DFT results

1. tetragonal Al3PAs2(100) [I-4m2, no. 119], 7.9 Å thin film: DFT (LDA) (remark: doubtful: it includes the strain energy of another functional's geometry) E_surf 0.94 J/m^2
2. CrNi4 [I4/m], (110) surface, 11.7 Å film: DFT (r2SCAN) E_surf 2.91 J/m^2
3. tetragonal SnIr2Sc3(101) [P4/mmm, no. 123], 9.0 Å thin film: HISS+SOC (remark: doubtful: it includes the strain energy of another functional's geometry) E_surf 1.77 J/m^2
4. Hf3PTe3 [P21/m], (010) surface, 7.6 Å film: r²SCAN+SOC (remark: doubtful: it includes the strain energy of another functional's geometry) E_surf 0.96 J/m^2
5. tetragonal Y3Ge2(100) [P4/mbm, no. 127], 11.3 Å thin film: r²SCAN+D3(BJ) E_surf 1.53 J/m^2
6. trigonal BiGaCsH(11-20) [P3m1, no. 156], 13.6 Å thin film: HISS (remark: doubtful: it includes the strain energy of another functional's geometry) E_surf 0.31 J/m^2
7. trigonal Cu3Ni4Co(11-20) [P3m1, no. 156], 6.2 Å thin film: SOGGA (remark: doubtful: it includes the strain energy of another functional's geometry) E_surf 2.55 J/m^2
8. RhPt3 [I4/mmm], (100) surface, 3.9 Å film: DFT (r2SCAN) E_surf 2.18 J/m^2
9. tetragonal CuNiTe(001) [P4/nmm, no. 129], 5.8 Å thin film: r²SCAN+rVV10 E_surf 0.62 J/m^2
10. tetragonal MgKRbH4(100) [I4mm, no. 107], 4.1 Å thin film: r²SCAN+rVV10 E_surf 0.39 J/m^2
11. monoclinic K2S2O5(010) [P2_1/m, no. 11], 12.3 Å thin film: HISS (remark: doubtful: it includes the strain energy of another functional's geometry) E_surf 0.28 J/m^2
12. B2 ZnSc(110), 14.0 Å thin film: SevenNet-l3i5 (machine-learned potential) E_surf 0.85 J/m^2
13. MgCdZnS3 [P63mc], (10-10) surface, 10.3 Å film: DFT (r2SCAN) E_surf 0.79 J/m^2
14. tetragonal CoHf2Ge2(100) [P4/mbm, no. 127], 12.4 Å thin film: DFT (LDA) (remark: doubtful: it includes the strain energy of another functional's geometry) E_surf 2.12 J/m^2
15. In2AlN2As [Imm2], (100) surface, 7.3 Å film: DFT (PBEsol) E_surf 0.94 J/m^2
16. hexagonal Co3VZr2(10-10) [P6_3/mmc, no. 194], 8.7 Å thin film: HSEsol (remark: doubtful: it includes the strain energy of another functional's geometry) E_surf 2.64 J/m^2
17. tetragonal PdPt2Ti2(100) [P4/mbm, no. 127], 10.9 Å thin film: DFT (r2SCAN) E_surf 2.26 J/m^2
18. rhombohedral Ga2ZnPdSc4(11-20) [R-3m, no. 166], 11.7 Å thin film: DFT (PBEsol) E_surf 1.39 J/m^2
19. monoclinic PtCo3Fe(010) [P2_1/m, no. 11], 7.2 Å thin film: EAM (force field) E_surf 2.35 J/m^2
20. tetragonal MnCuCs2Cl6(100) [I4/mmm, no. 139], 7.2 Å thin film: DFT (PBEsol) E_surf 0.13 J/m^2
21. rhombohedral GaInO2(11-20) [R-3m, no. 166], 6.0 Å thin film: DFT (LDA) (remark: doubtful: it includes the strain energy of another functional's geometry) E_surf 1.34 J/m^2
22. tetragonal ZnZr4Mg(110) [P4/mmm, no. 123], 4.4 Å thin film: SevenNet-l3i5 (machine-learned potential) E_surf 0.93 J/m^2
23. cubic V4MgS8(001) [F-43m, no. 216], 4.9 Å thin film: DFT (r2SCAN) E_surf 0.36 J/m^2
24. tetragonal Ir2CaSiGe(100) [I4mm, no. 107], 4.1 Å thin film: DFT (PBEsol) E_surf 1.83 J/m^2
25. Nb2VWC3 [R3m], (11-20) surface, 4.6 Å film: PET-MAD-S 1.6 (machine-learned potential) E_surf 3.09 J/m^2
26. Rh2In2Sn [P-3m1], (10-10) surface, 11.5 Å film: DFT (PBEsol) E_surf 1.49 J/m^2
27. Hf3CoGe2 [Pnma], (001) surface, 15.4 Å film: DFT (PBEsol) E_surf 1.97 J/m^2
28. CdZnS2 [Pmn21], (110) surface, 10.2 Å film: rev-vdW-DF2 (remark: doubtful: it includes the strain energy of another functional's geometry) E_surf 0.48 J/m^2
29. tetragonal Nb5Ta3(110) [P4/mmm, no. 123], 4.6 Å thin film: MACE-MPA-0 (machine-learned potential) E_surf 2.08 J/m^2
30. tetragonal Ir2BaAs2(100) [I4/mmm, no. 139], 6.1 Å thin film: MS-PBEl (remark: doubtful: it includes the strain energy of another functional's geometry) E_surf 1.02 J/m^2
31. rhombohedral Sn2AuSb(11-20) [R-3m, no. 166], 6.3 Å thin film: PET-OMat-S (machine-learned potential) E_surf 0.51 J/m^2
32. BaMg2Ag4Zn [R-3m], (11-20) surface, 4.6 Å film: PET-OMAD-S (machine-learned potential) E_surf 0.71 J/m^2